| Compound | Symmetry | System | Theory | Remark | Surface energy [J/m²] |
|---|---|---|---|---|---|
| Al2Cu | C2/m, no. 12 | (1 0 0) facet, slab thickness = 11.9 Å | LDA | doubtful: it includes the strain energy of another functional's geometry | 1.3 |
| Co2Al3 | C2/m, no. 12 | (1 0 0) facet, slab thickness = 7.4 Å | PBEsol | doubtful: the cells may differ in a second way, such as a distortion that only some of them made, so their differences needn't come from the stated change | 1.2 |
| TiAu2 | I4/mmm, no. 139 | (0 0 1) facet, slab thickness = 16.9 Å | MACE-MPA-0 (machine-learned potential) | - | 1.2 |
| Al2NP | P3m1, no. 156 | (11-20) facet, slab thickness = 8.7 Å | PBE+D3(BJ) | doubtful: it includes the strain energy of another functional's geometry | 0.6 |